Simulation summary

monoclinic Ta3MoS8 (space group Cm, No. 8)
functional: r2SCAN+rVV10
states at the Fermi level: 0.23 per eV per atom

rhombohedral Sc4Co3 (space group R-3m, No. 166)
functional: r2SCAN meta-GGA
states at the Fermi level: 0.35 per eV per atom

tetragonal MgRh3In2 (space group P4/mmm, No. 123)
functional: r2SCAN meta-GGA
states at the Fermi level: 0.23 per eV per atom

tetragonal CaMnBi2 (space group P4/nmm, No. 129)
functional: r2SCAN+rVV10
states at the Fermi level: 0.23 per eV per atom